Al3Ir3Ti2HfMg3 [Imm2] by mBEEF => energy of mixing from MgTiIrAl and MgHfIrAl in the F-43m structure 1.835 meV/atom
Mg3Hf2TiIr3Al3 [Imm2] by hybrid DFT (HSE06) (remark: doubtful: it includes the strain energy of another functional's geometry) => energy of mixing from MgTiIrAl and MgHfIrAl in the F-43m structure 1.186 meV/atom